formula	system	theory	remark	result
V_C near the interface of SiO<sub>2</sub> on the 4H polytype of SiC, (11-20) face	4H-SiC side of interface 1, depth 0.7 Å, site with 4 Si neighbors	HSE06	one site in one model; this method missed its lab check	isotropic Si-29 hyperfine coupling of the atom with the most spin (charge state -1) -481.5 MHz
silicon vacancy near the interface of HfO<sub>2</sub>/SiO<sub>2</sub> on Si<sub>0.75</sub>Ge<sub>0.25</sub>(001) coherently strained to Si	d = 7.3 Å from interface 4 on the Si<sub>0.75</sub>Ge<sub>0.25</sub> side, lower Si<sub>0.75</sub>Ge<sub>0.25</sub> (001) face contacting SiO<sub>2</sub>, 1×Ge + 3×Si coordination	HSE06	one site in one model; this method missed its lab check	isotropic Si-29 hyperfine coupling of the atom with the most spin (charge state -1) -282.5 MHz
missing O atom near the interface of amorphous Y<sub>2</sub>O<sub>3</sub> with amorphous SiO<sub>2</sub>	site in the amorphous Y<sub>2</sub>O<sub>3</sub> film, 0.7 Å off interface 1, bonds to 1 silicon and 3 yttrium	HSE06	one site in one model; this method missed its lab check	isotropic Si-29 hyperfine coupling of the atom with the most spin (charge state +1) -459.4 MHz